| compound | symmetry | case | functional | remark | result |
|---|---|---|---|---|---|
| tetragonal GeO₂ | - | Zr–vacancy pair moving on the Ge sublattice, path: the lowest for long-range travel along one line, charge -4 | HSE06 hybrid DFT | not checked against measurements | activation energy for migration 3.32 eV |
| V2N | P-31m | Li migration by the interstitial mechanism | RPBE on r2SCAN geometries | not checked against measurements | Em (3D) 0.96 eV; transition-state solution energy of Li, highest saddle, vs. elemental bulk Li 4.75 eV |
| MoSi2 | I4/mmm | Cr migration by the vacancy mechanism, on Mo's site, paired with a vacancy of Mo | r2SCAN meta-GGA | not checked against measurements; an upper bound; activation energies built on it missed their lab check | in-plane migration barrier, (001) plane 6.36 eV; upper bound on the migration barrier for three-dimensional diffusion 8.08 eV; E_saddle,max (solute hops) − E_min (solute–vacancy pair) 5.21 eV |
| NbSi₂ | P6₂22 | interstitial Be diffusion | PBEsol on r2SCAN geometries | not checked against measurements | migration energy along [100] 1.70 eV; Em (3D) 2.07 eV; transition-state solution energy of Be, highest saddle, vs. elemental bulk Be 3.05 eV |
| V2AlC | P63/mmc | Sn migration by the vacancy mechanism, on Al's site, paired with a vacancy of Al | PBEsol on r2SCAN geometries | not checked against measurements; activation energies built on it missed their lab check | in-plane migration barrier, (001) plane 0.81 eV; E_saddle,max (solute hops) − E_min (solute–vacancy pair) 0.62 eV |
| Ta | Im3̄m | vacancy-mediated migration of Os, occupying the Ta lattice site, associated with a missing Ta atom | optB86b-vdW on r2SCAN geometries | not checked against measurements | Em (3D) 2.12 eV; E_saddle,max (solute hops) − E_min (solute–vacancy pair) 2.12 eV; Eb(solute–vacancy), with Eb > 0 for attraction 0.28 eV |
| ZrC | Fm3̄m | vacancy-mediated migration of K, occupying the Zr lattice site, associated with a missing Zr atom | PBEsol on r2SCAN geometries | not checked against measurements; a lower path may be missing; activation energies built on it missed their lab check | Em (3D) 5.18 eV; E_saddle,max (solute hops) − E_min (solute–vacancy pair) 5.18 eV |
| ScAl | Pm-3m | Nb migration by the vacancy mechanism, on Sc's site, paired with a vacancy of Sc | r2SCAN meta-GGA | not checked against measurements; the whole cell distorts, so it may depend on the cell's size; activation energies built on it missed their lab check | Em (3D) 1.68 eV; E_saddle,max (solute hops) − E_min (solute–vacancy pair) 1.68 eV |
| MoN | Pnma | interstitial Sn diffusion, lattice constants b < c < a | RPBE on r2SCAN geometries | not checked against measurements; the perfect host can distort, which makes this less sure | migration energy along [010] 2.70 eV; Em (3D) 3.24 eV; transition-state solution energy of Sn, highest saddle, vs. elemental bulk Sn 13.25 eV |
| Pd₂Si | P6̄2m | interstitial Ir diffusion | r2SCAN meta-GGA | not checked against measurements; the whole cell distorts, so it may depend on the cell's size | in-plane migration barrier, (001) plane 2.38 eV; Em (3D) 3.06 eV; transition-state solution energy of Ir, highest saddle, vs. elemental bulk Ir 2.83 eV; migration barrier for purely interstitial diffusion, without occupying a host lattice site 2.96 eV |
| Ta₄N₃ | I4/mmm | interstitial Ru diffusion, vacancy-ordered rock-salt structure | PBEsol on r2SCAN geometries | not checked against measurements; a lower path may be missing | in-plane migration barrier, (001) plane 3.06 eV; Em (3D) 3.75 eV; transition-state solution energy of Ru, highest saddle, vs. elemental bulk Ru 8.99 eV |
| RuSi | Pm3̄m | vacancy-mediated migration of Ir, occupying the Ru lattice site, associated with a missing Ru atom | r2SCAN meta-GGA | not checked against measurements; an upper bound; activation energies built on it missed their lab check | Em (3D) 4.16 eV; E_saddle,max (solute hops) − E_min (solute–vacancy pair) 3.93 eV |
| NiSi₂ | Fm3̄m | interstitial Ru diffusion | optB86b-vdW on r2SCAN geometries | not checked against measurements | Em (3D) 3.50 eV; transition-state solution energy of Ru, highest saddle, vs. elemental bulk Ru 3.82 eV |
| ZrSiO4 | I41/amd | C migration by the vacancy mechanism, path: the lowest for long-range travel, on O's site, paired with a vacancy of O, charge -2 | DFT (PBEsol) | not checked against measurements | activation energy for migration 3.37 eV; activation volume for migration (positive when the barrier increases with pressure) -11.3 Å3; slope of migration energy vs. tensile biaxial strain in the (001) plane 366 meV/%; slope of the hopping barrier versus tensile strain for uniaxial loading along [100] 173 meV/% |
| W2C | P-31m | Fe migration by the vacancy mechanism, on W's site, paired with a vacancy of W | PBEsol on r2SCAN geometries | not checked against measurements; activation energies built on it missed their lab check | migration energy along [001] 2.81 eV; upper bound on the migration barrier for three-dimensional diffusion 2.81 eV; E_saddle,max (solute hops) − E_min (solute–vacancy pair) 1.87 eV |
| grain-boundary diffusion of interstitial C along the Σ5 (210)[001] STGB of CsCl-type RuAl | - | - | RPBE | not checked against measurements | migration energy along [001] 0.74 eV; migration energy along [12̄0] 2.17 eV; lowest-direction migration energy relative to bulk -0.81 eV; migration barrier in the easiest direction minus the bulk's, plus the segregation energy -1.44 eV |